| crystal | symmetry | system | method | remark | result |
|---|---|---|---|---|---|
| InAl3 | I4/mmm | - | PET-MAD-S 1.6 (machine-learned potential) | - | G_VRH 13.44 GPa; E_VRH 38.07 GPa; C11 84.59 GPa; C12 73.46 GPa; C13 69.41 GPa; C33 91.62 GPa |
| Hg4CdS5 | R3m | (11-20) surface plane, t_film = 8.3 Å | DFT (PBEsol) | - | ionization potential (IP) 5.6 eV |
| Ge2SnSiO8 | Pmmm | - | DFT (PBEsol) | - | atomic volume 10 Å3/atom |
| YTe | P63/mmc | (11-20) surface plane, t_film = 10.6 Å | MACE-MPA-0 (machine-learned potential) | - | surface energy σ 0.7 J/m^2 |
| TaTiSi4 | F222 | neutral silicon vacancy (14-fold site), 36-atom simulation cell, with respect to the elemental phases | PET-OMat-S (machine-learned potential) | - | formation energy 1.9 eV |
| MgBC | P-6m2 | (11-20) surface plane, t_film = 10.0 Å | PW91 | - | calculated band gap 0.0 eV |
| Ti3VO8 | C222 | - | DFT (PBEsol) | - | E_f -3.0 eV atom⁻¹ |
| Bi2Sb2Se3Te3 | Cm | neutral tellurium vacancy (site 3 of 3), 30-atom simulation cell, with respect to the elemental phases | rev-vdW-DF2 | doubtful: it includes the strain energy of another functional's geometry | formation energy 1.5 eV |
| NiPtGe2 | Pmn21 | (1 0 0) surface plane, t_film = 7.2 Å | DFT (PBEsol) | - | surface energy σ 1.5 J/m^2 |
| SiP | - | neutral Si-on-P antisite (site 3 of 3) in a sheet, 36-atom cell | PBEsol+D3 | doubtful | ionization potential (IP) 5.4 eV |
| NbTiN2 | I41/amd | - | r2SCAN meta-GGA | - | length of lattice vector a 4.335 Å; c lattice constant 8.651 Å; calculated density 6.897 g/cm3; mean NN distance 2.129 Å; shortest interatomic distance d_min 2.117 Å |
| TiZrPb2O6 | Pm | neutral oxygen vacancy (next to 2 Ti), 30 atoms per supercell | r2SCAN meta-GGA | - | mean outward relaxation of the nearest neighbours around the defect 0.199 Å; max. displacement of host atoms 0.251 Å |
| Pd3NaO4 | Pm-3n | cadmium incorporated on the sodium sublattice, 1/4 substitution | DFT (PBE) | - | length of lattice vector a 5.754 Å; average distance from the dopant site to its 8 nearest neighbors 2.444 Å; relative variation of the volume per atom 1.396 % |
| Al4In2NP5 | P1 | neutral antisite phosphorus on the aluminum sublattice (site 3 of 4), 24 atoms per supercell | DFT-LDA | - | net spin magnetisation per cell 0.002 Bohr magnetons; maximum local spin moment 0.000 Bohr magnetons |
| β-Ga2O3 | C2/m | (1 0 0) surface plane, t_film = 11.9 Å | DFT (PBE) | doubtful: it includes the strain energy of another functional's geometry | surface energy σ 0.4 J/m^2 |
| ReAgO4 | I41/a | (0 0 1) surface plane, t_film = 11.6 Å | HSEsol | - | calculated band gap 3.9 eV |
| MoWN2 | Imm2 | - | DFT (PBEsol) | - | E_f -0.4 eV atom⁻¹ |
| ZrW2NbSi4 | Pm | - | PET-OMat-S (machine-learned potential) | - | B_0 186 GPa |
| GaAlN2 | P3m1 | (11-20) surface, 4.7 Å film | HSE06@PBE | - | calculated band gap 2.8 eV |
| SnHfCd4O8 | P2/m | - | DFT (PBE) | - | enthalpy of mixing ΔH_mix from the Pbam end members Cd2SnO4 and Cd2HfO4 0.405 meV/atom |
| cubic KBH4 | F-43m | (110) surface, 4.7 Å film | r2SCAN meta-GGA | - | conduction band minimum below the vacuum level 0.8 eV |
| NbWO4 | P-6m2 | antimony incorporated on the niobium sublattice, 1/4 substitution | DFT-LDA | doubtful: it includes the strain energy of another functional's geometry | energy of substitution 6.6 eV |
| InBiSe3 | R3m | sheet, 3 layers thick | r2SCAN+D4 | doubtful | ionization potential (IP) 6.3 eV |
| ReMgSr2O6 | Fm-3m | - | DFT (PBE) | doubtful | density of states within about 0.4 eV of the Fermi energy 0.321 states/eV per atom; spin polarisation near the Fermi level 58.68 % |